Computed values

* Hf2Mn3Ni in R-3m: r2SCAN reflectance at 450 nm 53 %, reflectance at 550 nm 58 %, reflectance at 633 nm 58 %, reflectance at 650 nm 58 %
* ScPuSe2 in R-3m: r2SCAN distance between the nearest scandium and selenium atoms 2.74 Å, distance between the nearest plutonium and selenium atoms 2.95 Å
* TlAgAu2F8 in I-4: HSE06 theoretical smallest direct gap 3.04 eV, theoretical Eg (with SOC) 3.03 eV, theoretical direct band gap with SOC 3.10 eV
* Nb3Ru5B2 in P4/mbm: r2SCAN enthalpy of formation -0.52 eV/atom
* Ti5Ir4Zn in P4/mmm: r2SCAN cell volume per atom 15.0 Å3/atom
* Rb2CuCr4O14·2H2O in P-1: r2SCAN electron effective mass 26.00 m_e
* LiGaVO4 in C2/m: r2SCAN+U magnitude of the Ga quadrupole coupling constant 20.6 MHz, highest zero-field quadrupole resonance frequency of the Ga nuclei 10.6 MHz
* C9H11Cl3N6Pt in P2_1/m: r2SCAN+rVV10 occupation n_1s per H atom 0.7, band center ε_1s − E_VBM of occupied H states -6.47 eV, occupation n_3p per Cl atom 5.4, band center ε_3p − E_VBM of occupied Cl states -1.71 eV